DFT results

crystal & space group & case & theory & magnetization M [μ_B/atom] \\
\hline
monoclinic Ca1 Cl4 Mn1 & P2/m, monoclinic & sheet, 2-layer & rVV10 & 0.8 \\
monoclinic Cl1 Co1 F1 & P2$_1$/m, monoclinic & sheet, 2-layer & sX-LDA & 1.0 \\
tetragonal Co1 In1 Sc2 & P4/mmm, tetragonal & (110) surface plane, film thickness 4.5 Å & r²SCAN & 0.0 \\
NaCrSe2 & R3m & (11-20) surface, 3.7 Å film & rMS-RPBEl & 0.8 \\